Computed values

BPS₄ (space group I4̄) by r2SCAN+rVV10 → density 2.52 g/cm³, energy above competing phases -28 meV/atom, cohesive energy 4.05 eV/atom; vs measured: BPS4 (α, orthorhombic, I222): density 2.12 g/cm³ (calculated from measured lattice parameters, X-ray)
C14 Mg₂Lu by r2SCAN meta-GGA → volume 24.7 Å³ per atom